Calculated properties

compound	space group	theory	remark	result
Zn2P3Cl	C2/c	r2SCAN shifted to the HSE06 gap	-	zero-frequency electronic refractive index 2.74; ε_inf 7.49; refractive index at 589 nm 2.96; long-wavelength Δn 0.166; birefringence at 589 nm 0.248; energy at which direct absorption first reaches 1 per micrometre 3.00 eV
CuSeO4	C2/c	r2SCAN+U	-	depth of the other spin channel's band edge below the valence band maximum 0.51 eV; onset of opposite-spin states above the bottom of the conduction band 1.21 eV
CsNpSe2	P63/mmc	r2SCAN+rVV10 shifted to the HSE06 gap	-	zero-frequency electronic refractive index 2.42; ε_inf 5.86; refractive index at 589 nm 2.76; long-wavelength Δn 0.389; birefringence at 589 nm 0.873; energy at which direct absorption first reaches 1 per micrometre 1.57 eV
C12H12ClCuN4O4S4	P-1	r2SCAN+rVV10	-	ΔE_hull 544 meV atom⁻¹; energy of cohesion 4.39 eV atom⁻¹; density 1.88 g cm⁻³
NdZn	Pm-3m	r2SCAN	4f levels left out	theoretical energy band gap 0.00 eV
Sr8Y	I4/mmm	r2SCAN	-	elastic stiffness C11 29.1 GPa; elastic stiffness C12 -0.1 GPa; elastic stiffness C13 10.2 GPa; elastic stiffness C33 24.0 GPa; elastic stiffness C44 12.4 GPa; elastic stiffness C66 0.9 GPa
V3Mn8In	P3m1	r2SCAN	-	density of states at the Fermi energy 0.76 per eV per atom
La3Tl5	Cmcm	r2SCAN	metallic, and in good metals electrons carry most of the heat	bulk-to-shear modulus ratio 2.44; speed of sound (longitudinal) 2.89 km s⁻¹; speed of sound (transverse waves) 1.49 km s⁻¹; v_m 1.66 km s⁻¹; Debye temperature (Θ_D) 159 K; amorphous limit of the lattice thermal conductivity 0.34 W/(m·K)
K4YNp3O12	C2/m	r2SCAN+U	-	Np 5f PDOS per atom integrated over occupied states 3.6; occupied Np 5f band center relative to the valence band maximum -2.09 eV; O 2p PDOS per atom integrated over occupied states 4.7; occupied O 2p band center relative to the valence band maximum -2.85 eV
Sr2CaPd2	Immm	r2SCAN	-	density of states at the Fermi energy 0.44 per eV per atom
TiNbVAl	F-43m	r2SCAN+SOC	-	local orbital moment on Ti for spin quantisation along the a axis -0.013 μB; local orbital moment on Nb for spin quantisation along the a axis -0.007 μB; local orbital moment on V for spin quantisation along the a axis -0.029 μB
Hg3CrO5	Pca21	r2SCAN+U	-	formation enthalpy -1.01 eV atom⁻¹
TlCoUSe3	Cmcm	r2SCAN+rVV10	-	ΔE_hull 8 meV atom⁻¹; energy of cohesion 4.52 eV atom⁻¹; density 7.91 g cm⁻³; E_form (SOC) -0.914 eV atom⁻¹
Sr3Zn3Ga8	Immm	r2SCAN	-	mean net atomic charge of Sr from Bader analysis 1.31 e; mean net atomic charge of Zn from Bader analysis -0.14 e; mean net atomic charge of Ga from Bader analysis -0.44 e
SrN	C2/m	r2SCAN	-	incompressibility 43 GPa
K2MnV4O12	P21/c	r2SCAN+U	-	valence band effective density of states N_v at 300 K 1.4e+20 cm⁻³; separation of the two highest valence bands in the VBM spin channel 0.00 eV; absolute VBM↑–VBM↓ separation 1.62 eV
Nb12MoO33	P1	r2SCAN	-	ΔE_hull 0.0 meV atom⁻¹; energy of cohesion 6.67 eV atom⁻¹; density 4.53 g cm⁻³
In5GaSn2	Pbam	r2SCAN	-	spectral width of the hyperbolic regime 0.00 eV; average interband ε₂ between 800 and 2500 nm 87
CuAu5Ga4	C2/m	r2SCAN	-	ε″ (interband, 0.5 eV) 115; ε″ (interband, 0.75 eV) 70; ε″ (interband, 1 eV) 59; ε″ (interband, 1.25 eV) 41; ε″ (interband, 1.5 eV) 32; ε″ (interband, 2 eV) 19
CoInPaS3	Cmcm	r2SCAN	-	V/N 23.0 Å^3/atom
Ba3Ti3O8	P-1	r2SCAN+U	-	electron band mass 1.30 m_e
ScNiRh2	P4/mmm	r2SCAN	-	optical dielectric constant (real part, 633 nm) -6.5; dielectric loss factor ε″ at 633 nm wavelength 18
La4Bi2O9	P1	r2SCAN	-	mean net atomic charge of La from Bader analysis 2.13 e; mean net atomic charge of Bi from Bader analysis 1.78 e; mean net atomic charge of O from Bader analysis -1.34 e
Mn3FeSn2(PO4)6	P1	r2SCAN+U	-	density 3.83 g cm⁻³
PdAgAu6	P4/mmm	r2SCAN	-	orbital-resolved DOS at E_F for Pd 4d (eV⁻¹ per Pd atom) 0.21; orbital-resolved DOS at E_F for Ag 4d (eV⁻¹ per Ag atom) 0.027; orbital-resolved DOS at E_F for Au 5d (eV⁻¹ per Au atom) 0.10
Ba3MgPt2O9	P-3m1	r2SCAN	-	modulus of the Pt atomic spin moment with SO coupling 0.00 μB; total spin mag. moment incl. SO coupling 0.00 μB per formula unit
Mg3NiAu4	P4/mmm	r2SCAN	-	formation enthalpy -0.42 eV atom⁻¹
Sr8Pd5Au	I-4	r2SCAN	-	elastic stiffness C16 0.5 GPa
Zr8C3N4	C2/m	r2SCAN	-	ε″ (interband, 3 eV) 7.9; ε″ (interband, 5 eV) 8.1
Na2Ag2NpS4	C2/m	r2SCAN	-	effective electron mass in the b direction 3.9 m_e; effective mass of electrons normal to the (100) plane 7.0 m_e; electron m* (∥ c) 12 m_e
Pb3GeO5	P21	r2SCAN	-	electron band mass 0.74 m_e
LaIrSiP	P4/nmm	r2SCAN	-	electric field gradient (EFG) V_zz at phosphorus nuclei 4.06 ×10²¹ V/m²; η_Q(P) 0.00